crystal  space group  method  calculated least direct gap [eV]
monoclinic Sr2CoReO6  P2_1/c  r2SCAN  0.19